First-principles data

We ran r2SCAN+rVV10 on an isolated TiO2(101) slab of 2 cation layers cleaved from bulk anatase (I41/amd) (pristine surface) (remark: not checked against measurements) and found that its surface stress along the 3.77 Å cell edge (tensile positive) is 1.77 N/m, its in-plane surface stress normal to the 3.77 Å lattice vector (positive = tensile) is 0.17 N/m and its magnitude of the surface shear stress along the 3.77 Å cell edge is 0.00 N/m.